compound  symmetry  case  theory  remark  result
K$_2$CaGeO$_4$  I$\bar{4}$, #82  -  r2SCAN  without LO-TO splitting  highest Γ-point phonon frequency 750 cm^-1
Au$_2$AgZn  P4/mmm, #123  under 9 GPa pressure  PET-MAD-S 1.6 (machine-learned potential)  -  lowest Γ-point phonon frequency excluding acoustic modes (imaginary reported as negative) 69.94 cm^-1
SrLi$_2$GeS$_2$Se$_2$  C2, #5  -  r2SCAN  -  mean clamped-ion dielectric constant 4.909; polarization-averaged long-wavelength refractive index 2.216
BeCd3Te3S  Cm  -  PET-MAD-S 1.6 (machine-learned potential)  -  atomic volume 29 Å^3/atom